## Lu$_{2}$O$_{6}$W in P4$_{2}$/mnm, no. 136
r²SCAN results
density: 8.98 g/cm³
energy above competing phases: 70 meV/atom
cohesive energy: 6.95 eV/atom

## Bi$_{2}$S$_{3}$ in P6$_{3}$mc, no. 186
rev-vdW-DF2 results
density: 6.48 g/cm³
energy above competing phases: 20 meV/atom
experiment: Bi2S3 (orthorhombic, Pnma): density 6.78 g/cm³ (298 K)

## GeInNaSe$_{4}$ in P2$_{1}$, no. 4
r2SCAN+rVV10 results
density: 4.18 g/cm³
energy above competing phases: 45 meV/atom
cohesive energy: 3.33 eV/atom

## N$_{3}$Ta$_{4}$ in R$\bar{3}$m, no. 166
r²SCAN results
density: 15.35 g/cm³
cohesive energy: 7.70 eV/atom
states at Fermi level: 0.202 per eV per atom

## Mg6GeSe8 in Fm-3m
r2SCAN+rVV10 results
density: 4.41 g/cm³
energy above competing phases: 49 meV/atom
cohesive energy: 3.64 eV/atom

## BaMgSe$_{3}$Zn in Cmcm, no. 63
r2SCAN+rVV10 results
density: 5.18 g/cm³
energy above competing phases: 21 meV/atom
cohesive energy: 3.85 eV/atom

## Ba3PdNb2O9 in P-3m1
r²SCAN results
density: 6.61 g/cm³
energy above competing phases: 30 meV/atom
cohesive energy: 6.06 eV/atom

## O$_{2}$STh$_{2}$ in I4/mmm, no. 139
r²SCAN results
density: 9.47 g/cm³
energy above competing phases: 337 meV/atom
cohesive energy: 7.10 eV/atom
states at Fermi level: 0.44 per eV per atom

## Co$_{2}$Ga$_{10}$HTi$_{2}$ in I4mm, no. 107
r²SCAN results
density: 7.14 g/cm³
cohesive energy: 3.53 eV/atom
states at Fermi level: 0.325 per eV per atom

## YAu3Zn2 in Pmmn
r²SCAN results
density: 12.26 g/cm³
energy above competing phases: 2 meV/atom
cohesive energy: 3.47 eV/atom
states at Fermi level: 0.44 per eV per atom

## Ti6CoSi2 in P-62m
r2SCAN+rVV10 results
density: 4.92 g/cm³
energy above competing phases: 24 meV/atom
cohesive energy: 5.46 eV/atom
states at Fermi level: 0.57 per eV per atom

## AsN in P6$_{3}$mc, no. 186
r2SCAN+rVV10 results
density: 4.37 g/cm³
energy above competing phases: 603 meV/atom
cohesive energy: 3.34 eV/atom

## Ba4S4SbSm in I4/m
r2SCAN+rVV10 results
density: 4.85 g/cm³
energy above competing phases: 76 meV/atom

## AsHgNbS$_{2}$Ti in R3m, no. 160
r2SCAN+rVV10 results
density: 6.58 g/cm³
energy above competing phases: 108 meV/atom
cohesive energy: 4.59 eV/atom
states at Fermi level: 0.43 per eV per atom

## Ag$_{3}$Cu$_{7}$Mg$_{2}$ in R$\bar{3}$m, no. 166
r²SCAN results
density: 7.66 g/cm³
energy above competing phases: 103 meV/atom
cohesive energy: 3.24 eV/atom
states at Fermi level: 0.30 per eV per atom

## FeSc$_{2}$ in P$\bar{1}$, no. 2
r²SCAN results
density: 4.07 g/cm³
energy above competing phases: 108 meV/atom
cohesive energy: 4.21 eV/atom
states at Fermi level: 0.64 per eV per atom

## As$_{4}$C$_{6}$Zr$_{9}$ in P$\bar{3}$m1, no. 164
r²SCAN results
density: 6.65 g/cm³
energy above competing phases: 91 meV/atom
cohesive energy: 6.70 eV/atom
states at Fermi level: 0.36 per eV per atom

## Hg$_{2}$Ni$_{3}$O$_{8}$ in C2/m, no. 12
r2SCAN+U results
density: 8.10 g/cm³
energy above competing phases: 94 meV/atom

## B$_{2}$CaF$_{8}$ in I4$_{1}$/acd, no. 142
r²SCAN results
density: 2.41 g/cm³
energy above competing phases: 69 meV/atom
cohesive energy: 5.35 eV/atom

## Ag$_{2}$GeHgS$_{2}$Se$_{2}$ in C2, no. 5
r²SCAN results
density: 5.95 g/cm³
energy above competing phases: 8 meV/atom
cohesive energy: 2.89 eV/atom

## Fe$_{6}$Na$_{5}$O$_{12}$ in P$\bar{1}$, no. 2
r2SCAN+U+rVV10 results
density: 4.25 g/cm³
energy above competing phases: 38 meV/atom
states at Fermi level: 0.20 per eV per atom

## BiZn2O3(OH)3 in P21/m
r2SCAN+rVV10 results
density: 5.98 g/cm³
energy above competing phases: 35 meV/atom
cohesive energy: 3.72 eV/atom

## CaCdF$_{6}$Tl$_{2}$ in P4/mmm, no. 123
r2SCAN+rVV10 results
density: 6.78 g/cm³
energy above competing phases: 22 meV/atom
cohesive energy: 4.12 eV/atom

## SiO2 in I-43m
r²SCAN results
density: 1.77 g/cm³
cohesive energy: 6.46 eV/atom
experiment: SiO2 (phase not stated): density 2.65 g/cm³ (crystalline); SiO2 (quartz, P3121): cohesive energy 1851 kJ/mol (0 K)